Calculations on a P dopant on a N site (PN) in rocksalt hafnium nitride (Fm-3m) (1 in 16) with PBE yield a density of states within about 0.4 eV of the Fermi level of 0.304 states/eV per atom.

With r²SCAN+rVV10, we obtain for Hf$_{2}$WTi$_{2}$C$_{5}$ (R3m) a density of states within about 0.4 eV of the Fermi level of 0.211 states/eV per atom.

With PBE+D3(BJ), we obtain for ordered TiSnS$_{2.5}$Te$_{1.5}$ (Pm) (remark: doubtful: the average over energy may be far from the value at the Fermi level itself, and can even change the other way) a density of states within about 0.4 eV of the Fermi level of 0.370 states/eV per atom.

Calculations on Ni$_{2}$AgSn (R-3m) (under +1.6% of biaxial strain in the (111) plane) with WC yield a density of states within about 0.4 eV of the Fermi level of 0.621 states/eV per atom.

With r²SCAN, we obtain for a neutral F monovacancy (VF) in Rb$_{2}$IrF$_{6}$ (P-3m1) (27-atom cell) (remark: doubtful) a density of states within about 0.4 eV of the Fermi level of 0.242 states/eV per atom and a spin polarisation near the Fermi level of -21.52 %.

With LDA, we obtain for Heusler TiFe$_{2}$Sn a density of states within about 0.4 eV of the Fermi level of 0.555 states/eV per atom.

With PBEsol, we obtain for GaAlNAs (P222$_{1}$) (remark: doubtful) a density of states within about 0.4 eV of the Fermi level of 0.137 states/eV per atom.

Calculations on neutral interstitial N (N$_{i}$) in alpha-iron (32-atom cell) with PBEsol yield a density of states within about 0.4 eV of the Fermi level of 0.933 states/eV per atom, a spin polarisation near the Fermi level of 21.91 %, a net spin moment of the cell of 67.16 μB and a largest spin moment on one atom of 2.254 μB.